DFT results

delafossite YCuO2 (space group R-3m), Mo substituting for Cu, 1 in 13 by DFT (PBEsol) (remark: doubtful: two programs disagree under PBEsol) → largest spin moment on one atom 2.287 μB
double perovskite Sr2CoReO6 by DFT (PBEsol) → largest spin moment on one atom 2.310 μB
Rb2AuCl (space group R-3m), Se dopant on a Cl site (Se_Cl), substitution level 1/7 by DFT (PBEsol) (remark: doubtful: two programs disagree under PBEsol) → largest spin moment on one atom 0.464 μB
NiBiAsO5 (space group P-1) by TM → largest spin moment on one atom 1.650 μB